Computed values

formula; space group; case; lab value; method; calculated E_g^dir [eV]
orthorhombic GeZrO4; Cmmm, orthorhombic; -; -; PBEsol0; 3.772
Ag2CO3; P21/m; +3% biaxial strain in the (100) plane; -; PBE; 1.164
Na6AsPSe8; P-4; -; -; HSE06@PBE; 1.509
SnS2; I-42d; -; SnS2 (CdI2 type (C6), P-3m1): smallest direct gap 2.88 eV (direct transition, optical absorption); HSE06; 2.900
trigonal Te; P3121; -1.5% biaxial strain in the (10-10) plane; unstrained Te (hexagonal, P3121): band gap 0.33 eV; GW (G0W0 from PBE); 0.559
cubic perovskite CaSnO3; Pm-3m; -; -; r²SCAN; 3.617
Al2CS; R3m; -0.5% uniaxial strain along [1-100]; -; HSE06@PBE; 2.759
cubic Cs2LiLaBr6; Fm-3m, cubic; in the Cs2LiLaCl6 lattice; -; LDA; 3.863